Computed values

formula; space group; case; theory; remark; result
indium gallium oxide (amorphous, 1 In per 2 Ga); -; O atom (of those within 4 Å) whose 1s level changes most at an O vacancy holding two H (charge 0); LAK on r²SCAN geometries; "such values missed their lab check; a learned potential made the glass; some sites include a lasting rearrangement of the glass"; "absolute value of C_Q(¹⁷O), averaged over 8 sites 4.04 MHz; minimum absolute nuclear quadrupole coupling constant C_Q of oxygen-17 among 8 sites 2.21 MHz; unsigned ¹⁷O QCC (C_Q), max. over 8 sites 5.61 MHz; 1σ dispersion in the magnitude of C_Q (e²qQ/h) for ¹⁷O over 8 sites 1.20 MHz"
Mo (molybdenum); Im-3m, #229; substitutional-interstitial Al-H pair (Al on the Mo site), 108-site supercell, pair separation 1.81 Å, 2 common host neighbors, H coordinated by 3 Mo; DFT-r2SCAN; -; "relaxation volume difference ΔΩ_rel (pair minus sum of isolated defects) -0.4 Å3; maximum displacement d_max of the host atoms 0.06 Å; Al Bader charge 1.22 e; minimum Al-Mo distance 2.68 Å; offset Δr(Al) from the lattice site 0.14 Å; H Bader charge -0.68 e"
nickel interstitial in amorphous Y2O3; -; charge state -1, E_F at midgap, averaged over the lowest-energy site of each cell; HSE06 on r²SCAN geometries; "not checked against measurements; a learned potential made the glass; charge or spin leaves the guest in some cells; the glass settled further in some cells"; solution energy relative to an isolated Ni atom -0.38 eV
Al vacancy near the Si3N4/polar-Al0.25Ga0.75N interfaces; -; site 5.8 Å inside Al0.25Ga0.75N from interface 1, where the metal face (0001) of Al0.25Ga0.75N meets Si3N4, with 4 N nearest neighbours; HISS; "one site in one model; the defect moves or rebonds away from this site; the same calculation in HSE06 missed its lab check"; "E(+4/+3) − E_V, with E_V of Al0.25Ga0.75N 0.53 eV; E(+3/0) − E_V, with E_V of Al0.25Ga0.75N 1.23 eV"
Ni2Al3; P-3m1; Ta migration by the vacancy mechanism, on Ni's site, paired with a vacancy of Ni; DFT-r2SCAN; -; "Bader charge of Ta in the lowest-energy configuration -0.64 e; magnetic moment of Ta in the lowest-energy state 0 Bohr magnetons; ΔV_rel (ground state) 7.7 Å3; shortest Ta-Al distance in the lowest-energy state 2.60 Å; shortest Ta-Ni distance in the lowest-energy state 2.77 Å"
indium zinc oxide (amorphous, 2 In per 1 Zn); -; "O atom (bonded to 3 In and 1 Zn; 3.79 Å from the defect) at interstitial H (charge -1; as H on metal; nearest metals In at 1.8 Å, In at 1.9 Å, In at 3.0 Å, In at 3.4 Å and Zn at 3.7 Å)"; DFT-r2SCAN; "such values missed their lab check; a learned potential made the glass; usually not the lowest form at this charge; includes a lasting rearrangement of the glass"; "¹⁷O quadrupolar coupling constant C_Q 2.06 MHz; asymmetry η_Q of the quadrupole coupling tensor 0.45"
layered hexagonal (held flat) GaN with Li on 12.5% of the cation sites and Zr on 25% of the cation sites; -; stress-free, one quasi-random Ga30Zr12Li6N48 cell; r²SCAN+rVV10; not checked against measurements; "lattice constant a 3.453 Å; c-axis length 4.609 Å"
CuAl2 (copper dialuminide); I4/mcm, #140; freestanding (100) thin film (t = 1.1 nm), atomic layers: 11, termination: Al on both faces, as-cut spacing to next Al layer: 1.09 Å, adsorbate: ordered F on top face, coverage: 3.5 atoms/nm², temperature: 300 K, transport direction: [001], projection: atomic spheres; DFT-r2SCAN; partly reconstructed from the ideal cut; "G_ads/G_total (ballistic, adsorbed F) 0.9 %; G_layer/G_total (ballistic, layer 1 from the top, Al) 6.3 %; G_layer/G_total (ballistic, layer 2 from the top, Al) 6.6 %; G_layer/G_total (ballistic, layer 3 from the top, Cu) 15.5 %; G_layer/G_total (ballistic, layer 4 from the top, Al) 5.1 %; G_layer/G_total (ballistic, layer 5 from the top, Al) 6.0 %"
gallium zinc oxide (amorphous, 1 Ga per 2 Zn); -; "Zn atom (bonded to 4 O; 3.67 Å from the defect) at an O vacancy holding one H (charge -1; as H on metal; the missing O was bonded to 1 Ga and 3 Zn; nearest metals Ga at 1.7 Å, Zn at 1.9 Å, Zn at 2.1 Å, Zn at 2.3 Å and Ga at 3.5 Å)"; DFT-r2SCAN; "such values missed their lab check; a learned potential made the glass; metals trap two of the electrons, and in HSE06 such forms are almost never as stable as charge +1"; "⁶⁷Zn quadrupole coupling C_Q (eQV_zz/h) -6.6 MHz; asymmetry η_Q of the quadrupole coupling tensor 0.75"
bare Si(111), with adatoms and rest atoms (2×2); -; etch step Br2(g) → 2 Br (each on 1 Si), with the surface's Si-Si and Si-Si and Si-Si parted, and Si-Si formed (Br2 breaking its Br-Br bond), 1.54 nm² cell; rev-vdW-DF2//r²SCAN+rVV10; not checked against measurements; reaction energy relative to the separated reactants -3.09 eV
α-cristobalite SiO2(101) with 4.9 single silanols per nm²; -; "reaction Ge-O-H* + ZnEt2 → Ge-O-ZnEt* + C2H6 (next cycle's ligand exchange; following O-H* + GeCl4 → O-GeCl3* + HCl and then O-GeCl3* + H2O → O-GeCl2(OH)* + HCl and then O-GeCl2(OH)* + H2O → O-GeCl(OH)2* + HCl and then O-GeCl(OH)2* + H2O → O-Ge(OH)3* + HCl; the grafted Ge is bonded to one O of the surface), 1.63 nm² cell"; transition-state theory on HSE06-D3(BJ)//r²SCAN+rVV10 with a ωB97M-V cluster correction; r2SCAN+rVV10 missed its lab check on barriers; "log10 of the gas-surface reaction rate per available site (s⁻¹) at a reactant partial pressure of 1 Torr and 100 °C -1.0; log10 of the gas-surface reaction rate per available site (s⁻¹) at a reactant partial pressure of 1 Torr and 200 °C -0.7; log10 of the gas-surface reaction rate per available site (s⁻¹) at a reactant partial pressure of 1 Torr and 300 °C -0.5; log10 of the gas-surface reaction rate per available site (s⁻¹) at a reactant partial pressure of 1 Torr and 400 °C -0.3; log10 k for the surface reaction of the adsorbed reactant (k in s⁻¹, 100 °C) 1.4; log10 k for the surface reaction of the adsorbed reactant (k in s⁻¹, 200 °C) 3.7"
SiH2I on Ni/Si-terminated NiSi(111) with 1.3 iPr-amd nm⁻² preadsorbed; -; 1.54 nm² cell, iPr-amd: N,N'-diisopropylacetamidinate; rev-vdW-DF2; this method missed its lab check on clean surfaces; formation energy (gas-phase references: SiH4, HI, H2) -1.62 eV
Cu(100) (clean surface); -; ordered monolayer of the alcohol C12H26O (R-OH → RO* + ½ H2, R = dodecyl), 3.94 molecules/nm², 1 per cell; rev-vdW-DF2; "this kind of calculation missed its lab check; such changes were mostly too negative"; work function change upon coating -0.67 eV
indium zinc oxide (amorphous, 5 In per 1 Zn); -; "O atom (bonded to 4 In; 3.55 Å from the defect) (the lower in coupling of 2 such) at interstitial H (charge -1; as H on metal; nearest metals In at 1.8 Å, Zn at 1.9 Å, In at 2.8 Å, Zn at 2.9 Å and In at 2.9 Å)"; HSE06 on r²SCAN geometries; "such values missed their lab check; a learned potential made the glass; usually not the lowest form at this charge"; ¹⁷O quadrupolar coupling constant C_Q 1.11 MHz
β-silicon nitride; -; complex formed by an Al atom occupying a Si lattice site and a Ti atom occupying a Si lattice site (Al_Si–Ti_Si), charge 0, spin 1/2, about C1 symmetry, nucleus: N with 2 Si at 1.77 Å and 1 Al at 1.90 Å, with the most spin; DFT-HSE06; -; "isotropic part of the nitrogen-14 hyperfine tensor 24.5 MHz; dipolar hyperfine coupling T of ¹⁴N (A∥ = A_iso + 2T) 34.1 MHz; C_Q(¹⁴N) 3.95 MHz; asymmetry of the EFG tensor 0.51; local spin population from Voronoi analysis 0.687 electrons; site-projected net spin of s character (PAW sphere) 0.018 electrons"
reaction Co(iPr-dad)2* → Co(CH3CH(CH3)NCHCNCH(CH3)CH3)(iPr-dad)* + H* on Si-terminated CoSi2(111) precovered with 6.1 Co per nm²; -; 1.49 nm² cell, iPr-dad: 1,4-diisopropyl-1,4-diazabutadiene; harmonic transition-state theory on r²SCAN+rVV10//rev-vdW-DF2; "the same calculation in rev-vdW-DF2 missed its lab check on clean surfaces' barriers; may include the slab's own magnetism; may be too fast, as any rise to the separated fragments isn't counted"; "lg(k_fwd/s⁻¹) at 200 °C 11.7; lg(k_fwd/s⁻¹) at 300 °C 12.0; lg(k_fwd/s⁻¹) at 400 °C 12.2; log10 of the reactive uptake coefficient per gas-surface collision at T = 300 °C 0.0"
amorphous La2Si2O7; -; reaction Si-O + H2 → Si-H + H-O of one molecule with one Si-O bond, at one 1.61 Å bond picked as typical, with the attacked Si bonded to 4 O, and the leaving O to 1 Si and 2 La at angles of 95° and 139° to the bond; rev-vdW-DF2 on r²SCAN+rVV10 geometries; "barely checked against measurements; a learned potential made the glass; other bonds change too; probably about 0.2 eV too low, to judge by coupled cluster on molecules; the search is unsure in glasses with a metal; the attacked bond doesn't fully break"; relative TS energy ΔE_TS (w.r.t. the gas-phase reactant and guest-free glass) 2.56 eV
reactant complex of the gas-phase protolysis Rh(acac)(cod) + CH3CH(CH3)OH → Rh(CH3CH(CH3)O)(cod) + Hacac; -; "singlet; Hacac: acetylacetone (enol), acac: acetylacetonate, cod: 1,5-cyclooctadiene"; PBE0-D3(BJ)//ωB97X-D3(BJ); not checked against measurements; ΔH_298 with respect to the isolated reactants -33.1 kJ mol⁻¹
WS2/α-In2Se3 heterostructure (monolayer on polar monolayer); -; √7×√7 on 2×2 cells, rotated by 19°, the polar layer strained to fit, the polar layer's dipole towards WS2, which lies on its fourfold side; rev-vdW-DF2 with spin-orbit coupling; not checked against measurements; "VBO (WS2 − polar layer) -0.220 eV; WS2 VBM vs. vacuum below the polar layer -6.821 eV; conduction band offset ΔE_c (WS2 minus polar layer) 0.619 eV; E_C of WS2 relative to E_vac on the polar-layer side of the stack -5.232 eV"
β-Ga2O3; C2/m; Ca on Ga's site next to a vacancy of O, charge 0, spin 1/2, on the O site with 3 Ga at a mean 1.91 Å and the Ga site with 6 O at a mean 2.00 Å, about C1 symmetry, nucleus: Ca with 5 O at 2.14 to 2.31 Å, part of the defect, 3.21 Å from the atom with the most spin; DFT-HSE06; this charge is never the stable one; "calcium-43 NQCC -6.91 MHz; asymmetry of the EFG tensor 0.31; local spin population from Voronoi analysis 0.095 electrons; site-projected net spin of s character (PAW sphere) 0.012 electrons; p-projected spin magnetization within the atom's PAW sphere 0.005 electrons; atomic d spin population ρ_d (PAW sphere) 0.014 electrons"
amorphous In-Ga oxide (In:Ga = 1:5); -; "O atom (bonded to 1 In and 2 Ga; 3.32 Å from the defect) at an O vacancy (charge 0; the missing O was bonded to 2 In and 2 Ga; nearest metals Ga at 1.0 Å, Ga at 2.2 Å, In at 2.2 Å, In at 2.8 Å and Ga at 3.2 Å)"; DFT-r2SCAN; "not checked against measurements; a learned potential made the glass; with the core hole its sign may differ"; "ΔE_B(O 1s, initial state) with respect to the pristine-film O average 0.05 eV; initial-state ΔBE(O 1s) vs. the same atom without the defect -0.22 eV"
Ru (ruthenium); Fm-3m, #225; uniaxial tension along [100] superimposed on a constant hydrostatic pressure of 4 GPa, other stress components relaxed, stress and strain relative to the hydrostatic state; DFT-r2SCAN; past the first instability in r2SCAN; "transverse strain perpendicular to the loading direction and to [010] at 7.5% tensile strain -2.1 %; transverse strain perpendicular to the loading direction and to [010] at 10% tensile strain -2.6 %; transverse strain perpendicular to the loading direction and to [010] at 12.5% tensile strain -3.1 %; transverse strain perpendicular to the loading direction and to [010] at 15% tensile strain -3.6 %; transverse strain perpendicular to the loading direction and to [010] at 17.5% tensile strain -4.1 %; transverse strain perpendicular to the loading direction and to [010] at 20% tensile strain -4.5 %"
Sn-doped AlSb (F-43m, 6.25% of Al sites substituted, 1.1×10²¹ cm⁻³); -; periodically repeated neutral impurity, at the pure host's r2SCAN+rVV10 lattice constants, SOC not included; DFT-r2SCAN; "not checked against measurements; its carriers are neither clearly free nor bound"; "calculated mean energy of the in-gap dopant band (VBM = 0) 1.41 eV; calculated in-gap impurity band minimum (energy above the VBM) 1.01 eV; calculated maximum energy of the in-gap impurity band (IB), referenced to E_v 1.55 eV; electron occupancy of the impurity band in the bandgap 51 %; Sn contribution to the impurity band in the band gap 21 %; degree of localisation of the in-gap impurity band on the atoms neighbouring Sn 47 %"
atomic Rh adsorbed on Al/Rh-terminated RhAl(110) precovered with 3.0 Cl per nm²; -; surface cell area 1.01 nm²; rev-vdW-DF2; -; "d_min(Rh–Al), adsorbate Rh to surface Al 2.32 Å; shortest rhodium-rhodium bond from adsorbate to surface 2.72 Å"
W-substituted R3m InGaZnO4 (Zn-site fraction 6.25%, dopant density 7.7×10²⁰ cm⁻³); -; Ga and Zn in separate layers, periodic neutral dopants, undoped r2SCAN lattice, site symmetry 3m, no SOC; DFT-r2SCAN; not checked against measurements; electron Fermi energy (E_F − E_c) with the donors replaced by host atoms and their electrons compensated by jellium 1.423 eV
Ni(CH2CHCH2)Cp adsorbed on Al-terminated NiAl(100); -; -; rev-vdW-DF2; -; "adsorption zero-point energy difference, adsorbed minus free state -0.16 eV; net QTAIM charge on the adsorbate -3.98 e; adsorption-induced work function change at a coverage of one adsorbate per 1.0 nm² -0.50 eV; largest harmonic frequency of the adsorbed species 3088 cm⁻¹"
interstitial O in amorphous InGaZnO4 of low density (5.53 g/cm³); -; at a site where it rests at charge 0 as a peroxide ion, with O bonded to In at 2.29 Å, In at 2.29 Å, and O bonded to In at 2.12 Å, In at 2.22 Å, In at 2.31 Å, Fermi level at the conduction band minimum, against ½O2; HISS; "a learned potential made the glass; not checked against measurements, and a related check on crystals missed; one site in one model; a lower form exists"; defect formation energy E^f[X^q] for q = -2 -2.12 eV
aqueous oxidation of the Si-H bond of SiH2(CH3)-H (a cluster model of hydrogen-rich SiC or SiCO) by H2O2; -; one-step oxidation, [etchant] = 1 M, 3 extra explicit H2O; ωB97M-V/SMD//B3LYP-D4; "this method missed its lab check; the change with temperature is unreliable"; "Δ‡G at 80 °C (greatest increase from the reactants or any preceding local minimum) 152.6 kJ mol⁻¹; base-10 logarithm of the per-bond Eyring rate in s⁻¹ at 80 °C and an etchant concentration of 1 mol L⁻¹ -9.7"
clean monoclinic ZrO2(-111) slab; -; "C atom (in C2H5; bonded to 3 H and C) of the adsorbed product of the step ZnEt* → Zn* + Et* (earlier: ZnEt2 dissociates at its bond to Et), θ = 0.75 nm⁻²"; HSE06 ΔSCF on r²SCAN+rVV10 geometries; "its lab check passed, but had no case like this; the product may have lower forms"; BE(C 1s) relative to E_vac of the surface prior to adsorption (single-line experimental calibration) 289.38 eV
polar o-HfO2 with 6.25% of the cations replaced by Y and 1.56% of the O sites left vacant as compensation; -; (111) layer under equibiaxial strain of -1%, one Hf30Y2O63 special quasi-random cell, domain-wall-free polarization reversal through the tetragonal phase; DFT (LDA); not checked against measurements; "polarization switching barrier 59.1 meV per formula unit; energy offset of the reversed-polarization state from the starting state, without dopant migration 17.8 meV per formula unit; ½ΔP on switching, c-axis component 53.4 μC cm⁻²"
gallium zinc oxide (amorphous, 1 Ga per 1 Zn); -; "O atom (bonded to 2 Ga and 1 Zn; 3.75 Å from the defect) at an O vacancy (charge +2; the missing O was bonded to 1 Ga and 2 Zn; nearest metals Zn at 2.5 Å, Zn at 2.5 Å, Ga at 2.8 Å, Ga at 3.1 Å and Ga at 3.4 Å)"; DFT-r2SCAN; "such values missed their lab check; a learned potential made the glass; includes a lasting rearrangement of the glass"; "¹⁷O quadrupolar coupling constant C_Q 6.10 MHz; asymmetry η_Q of the quadrupole coupling tensor 0.49"
bilayer of WSiGeN4 (N-Ge-N-W-N-Si-N from the bottom) on MoSi2N4 in AbBcBbA AcCbCcA stacking; -; stacking listed bottom to top, anions in uppercase, layers strained to a common in-plane lattice constant; DFT (LDA); not checked against measurements; "ΔE relative to AbBcBbA BaAcAaB stacking 62.98 meV per unit cell; interlayer separation measured between the facing planes of atoms 3.551 Å; Δφ (electrostatic potential in vacuum, above minus below) 533.3 mV"